{"compound": "monoclinic S3Se3Sn4", "space_group": "P2/m", "method": "PET-MAD-S 1.6 (machine-learned potential)", "remark": "doubtful: it includes the strain energy of another functional's geometry", "energy of mixing from Sn2Se3 and Sn2S3 in the R-3m structure [meV/atom]": 5.727}